Formula & Space group & Functional & Result \\
\hline
TiNbC & R3m, no. 160 & SevenNet-l3i5 (machine-learned potential) & shear modulus (Hill average) 60.14 GPa; Young's modulus (Hill average) 156.8 GPa; elastic constant C11 226.9 GPa; elastic constant C12 99.48 GPa; elastic constant C13 84.87 GPa; elastic constant C33 210.9 GPa \\
PdAu6In & I4/mmm, no. 139 & r2SCAN+D3(BJ)-ATM & formation energy -0.17 eV/atom \\